At the r2SCAN level, tetragonal TcMo4GeB2 (I4/mcm, #140) shows an E_form of -0.29 eV/atom.

According to strained cells' stresses (r2SCAN+rVV10), rhombohedral Nb3Bi2Te5 (R3m, #160) has a longitudinal modulus used as AMSET input of 184 GPa.

At the r2SCAN+U+rVV10 level, trigonal Zr2MnCl6 (P-3m1, #164) (temperature: 300) shows a Γ_4ph/Γ_total of heat-carrying phonons at 300 K (r2SCAN+U, BTE) of 6.0 % and a mean free path at which the normalized cumulative κph reaches 0.5 at 300 K in r²SCAN+U BTE calculations of 48.7 nm.

At the r2SCAN+rVV10 level, Cu8H (P-3m1) shows a volume of 10.3 Å³ per atom.

At the HSE06 level, orthorhombic Cu2BaO4 (Fmmm, #69) (temperature: 300) shows a lattice contribution to the thermal conductivity at 300 K, maximum over all directions (Boltzmann transport, HSE06) of 25.27 W m-1 K-1, a Tr(κL)/3 of the isotope-pure crystal at 300 K from the phonon Boltzmann equation with HSE06 of 10.57 W m-1 K-1, a four-phonon scattering rate normalized to the total rate for heat-carrying phonons at 300 K (BTE at the HSE06 level) of 13.4 %, a Λ50 at 300 K (phonon BTE, HSE06) of 11.9 nm, a lattice thermal conductivity along the a axis at 300 K from the Boltzmann transport equation with HSE06 of 3.32 W m-1 K-1 and a b-axis lattice thermal conductivity at 300 K (HSE06, phonon BTE) of 2.59 W m-1 K-1.

According to r2SCAN, monoclinic SnBaP2S6 (P21, #4) has a volume of 25.5 Å³ per atom.

At the r2SCAN level, cubic Al12Zn12ScLi4 (I-43m, #217) shows a magnetic moment per atom of 0.00 μB per atom.

At the derived from Eliashberg theory (on r2SCAN's linear response, with PBEsol's spin-orbit correction) level, WMo2Re (Fm-3m) (spin-orbit: if heavy) shows a clean-limit depairing current density of 196 MA/cm².

According to r2SCAN, tetragonal CrV4C4 (I4/m, #87) has a highest magnetic moment on any atom of 2.26 Bohr magnetons, a magnetisation μ0M of 0.00 T, an abs(P(EF)) of 0.00 % and a ferromagnetic stabilization energy relative to the lowest competing magnetic order of -81 meV per magnetic atom.

At the Boltzmann equation in PET-MAD, on a structure that the potential relaxed and DFT didn't level, hexagonal Mo3IrAlO8 (P63mc, #186) (temperature: 300) shows a relative coherence contribution to the lattice thermal conductivity at 300 K (BTE, machine-learned potential) of 1.44 %, a four-phonon scattering fraction for heat-carrying phonons at 300 K (BTE, MLIP) of 3.5 %, a mean free path above which phonons carry half of the heat at 300 K (Boltzmann transport, machine-learned potential) of 116.0 nm, a phonon thermal conductivity along a at 300 K from the BTE with MLIP force constants of 19.32 W m-1 K-1, a κ_lat along the b axis at 300 K from the phonon Boltzmann equation with a machine-learned potential of 19.32 W m-1 K-1 and a lattice contribution to the c-axis thermal conductivity at 300 K from Boltzmann transport theory with a machine learning potential (MLP) of 13.67 W m-1 K-1.

At the r2SCAN+rVV10 level, K2MgSiTe4 (I-42m) shows a mass density of 4.13 g/cm3, a decomposition energy ΔEd (compound minus competing phases) of -30 meV atom⁻¹ and a cohesion energy of 3.19 eV/atom.

When GeTe (R3m) is measured, the electronic permittivity is 37 (crystalline, degenerate p-type). According to r2SCAN, on the structure from r2SCAN+rVV10, cubic GeTe (P213, #198) has an ε∞ (r2SCAN) of 39.33.

According to r2SCAN, orthorhombic YGeSi (Cmcm, #63) has a volume of 20.9 Å³ per atom.

According to r2SCAN, monoclinic Ca4BaGe2N6 (C2/m, #12) has a bulk modulus B of 87 GPa.

According to HSEsol, InAsTe3 (R3m) has a calculated minimum vertical gap between the valence and conduction bands of 1.16 eV, a calculated Eg (with SOC) of 0.20 eV, a mass density of 6.57 g/cm3 and a decomposition energy ΔEd (compound minus competing phases) of 52 meV atom⁻¹.

At the r2SCAN level, BaSr3Ti4O12 (I4mm) shows a volume of 12.2 Å³ per atom.